{"compound": "SnGeSe3", "space_group": "P-31m", "method": "r2SCAN+rVV10", "volume per atom [Å³/atom]": 26.0}
{"compound": "Am2MnO2Se2", "space_group": "P-4m2, tetragonal", "method": "DFT (r2SCAN)", "volume per atom [Å³/atom]": 20.0}